| Formula | System | Functional | Remark | Binding energy (positive = bound) relative to interstitial H located 8.5 Å into the Si, with the Fermi level at the Si valence band maximum [eV] | Energy released on capture of an interstitial H atom from 8.5 Å inside the Si with the Fermi level midway between the VBM and CBM of Si [eV] | Energy gained on trapping H from an interstitial site 8.5 Å deep in the Si with EF at the bottom of the Si conduction band [eV] |
|---|---|---|---|---|---|---|
| substitutional In on the Si site with added H near the Si₃N₄/Si(001) interface | at a depth of 3.9 Å in the Si from interface 1 | r²SCAN | one site in one model; not checked against measurements | 1.66 | 1.75 | 1.47 |